Within r2SCAN + SOC, CsZrBS4 in P21/m, monoclinic is found to have a spin-orbit-induced spin splitting in the valence band of 0.00 meV, an α (VB spin splitting) of 0.00 eV Å, a spin-orbit-induced spin splitting in the conduction band of 0.00 meV and a coefficient α of the linear-in-k spin splitting in the conduction band of 0.00 eV Å. Within r2SCAN+rVV10, C20H12N2O8 in P-1 is found to have an electron effective mass in a direction tilted 7 degrees from the a axis of 4.0 m₀ and an effective mass of electrons at an angle of 13° to the crystallographic c axis of 5.3 m₀.